## BaSrGe3 in Cmcm, orthorhombic
PBEsol results
atomic volume: 27.5 Å3/atom

## Ba2HgAsSb in P2_1/m, monoclinic
r²SCAN results
atomic volume: 37.1 Å3/atom

## BaMg in Pmma, orthorhombic
r²SCAN results
atomic volume: 42.0 Å3/atom

## Fe5C2 in C2/c
r²SCAN results
remark: doubtful
atomic volume: 9.4 Å3/atom